DFT results

1. CrTi2MoN4 in R3m: MACE-MPA-0 (machine-learned potential) bulk modulus K 260 GPa